crystal	symmetry	case	method	remark	result
C3Ge3Si4	Cm, No. 8	at a pressure of 16 GPa	r2SCAN	doubtful: the k-mesh, or the interpolation on it, may be too coarse	density of states within about 0.2 eV of the Fermi level 0.110 states/eV per atom
C4NTa5	R-3m, No. 166	-	HSE06	-	density of states within about 0.2 eV of the Fermi level 0.299 states/eV per atom
Co4Pd3Pt2	C2/m	on the lattice of Co4Pd3Ni2	PBEsol	-	density of states within about 0.2 eV of the Fermi level 0.937 states/eV per atom; spin polarisation near the Fermi level -51.48 %; largest spin moment on one atom 1.821 μB
ordered SrSn0.75Si0.25	Pmm2, No. 25	uniaxial strain ∥ [001]: -1.5%	LDA	-	density of states within about 0.2 eV of the Fermi level 0.417 states/eV per atom; energy relative to the unstrained cell 1.382 meV/atom; uniaxial stress, positive in tension -1.053 GPa